We ran r²SCAN-L on rhombohedral SnSb2S2Te2 [R3m, rhombohedral] (remark: doubtful: the gap is so narrow that the bands may be crossed or inverted) and found that its calculated lowest direct band-gap energy E_dir is 0.132 eV.